Simulation summary

Compound	Symmetry	Case	Theory	Remark	Result
HfPd8Al2	Immm	(001) surface, 12.2 Å film	MACE-MPA-0 (machine-learned potential)	-	surface energy per unit area 1.42 J m⁻²
monoclinic LaNi2O4	C2/c, monoclinic	-	r2SCAN+rVV10	-	largest on-site spin moment 0.496 μ_B
trigonal Sr2YS3	P-3m1, trigonal	-	DFT-PBEsol	-	average DOS within approximately ±0.4 eV of the Fermi level 0.249 states/eV per atom
tetragonal CrNi2	I4/mmm, tetragonal	-	DFT-HSE06	-	average DOS within approximately ±0.4 eV of the Fermi level 0.718 states/eV per atom
tetragonal Zr2NiCu3Si4	P-4m2, tetragonal	Pd(Cu) (site 1 of 3), substitution level 1/12	DFT-HSE06	-	substitutional energy -0.77 eV
MgMnRhPt	-	slab cut parallel to the (110) plane, roughly 9 angstroms thick	WC	-	average DOS within approximately ±0.2 eV of the Fermi level 0.693 states/eV per atom; near-E_F spin polarization 32.19 %; largest on-site spin moment 4.060 μ_B
cubic RuRhZnSn	F-43m, cubic	Ag(Zn), substitution level 1/8	DFT-r2SCAN	-	substitutional energy 1.42 eV
CaRuIrSi2	I-4m2	neutral Ca vacancy, 25-atom cell, from the pure elements	r2SCAN-L	doubtful: it includes the strain energy of another functional's geometry	defect formation enthalpy ΔH_f 3.46 eV